formula & space group & system & method & remark & result \\
\hline
hexagonal C$_{2}$InV$_{3}$ & P6$_{3}$/mmc & neutral missing In atom, 48-atom supercell, referenced to the pure elements & DFT (LDA) & doubtful: it includes the strain energy of another functional's geometry & E$_{form}$ 1.81 eV \\
monoclinic Hg$_{3}$Se$_{5}$Zn$_{2}$ & Cm & - & DFT-r2SCAN & - & lattice parameter along the a axis 7.287 Å; unit cell dimension b 4.207 Å; lattice constant c 17.59 Å \\
L10 NiPt & - & Ir at the Pt position, 1/16 substitution & BEEF-vdW & doubtful: it includes the strain energy of another functional's geometry & energy of substitution 0.46 eV \\
CaZnO2 & P3121 & - & MACE-MPA-0 (machine-learned potential) & - & V/N 14.4 Å3/atom \\
Y3C & Immm & - & DFT-r2SCAN & - & Debye temperature derived from elastic moduli 319.7 K \\
FeIr3Zn2 & Cmmm & (010) surface, 19.0 Å film & DFT-PBEsol & - & mean nearest-neighbour distance 2.558 Å; slab thickness between the outermost nuclei 17.41 Å; closest atom–atom distance 2.532 Å \\
tetragonal GeO$_{4}$V (110) surface & I4$_{1}$md & slab thickness = 4.4 Å & DFT-r2SCAN & - & net spin moment 0.17 Bohr magnetons per atom \\
C14 Be2W & P63/mmc & neutral Be-on-W antisite, 36-atom cell & rSCAN & - & density of states within about 0.4 eV of the Fermi energy 0.247 states/eV per atom \\